Task: estimate the r2SCAN+U result for KUWO6 (Imma).
Answer: me* along a 0.65 m_e, electron effective mass along c 1.1 m_e and electron effective mass along b 2.2 m_e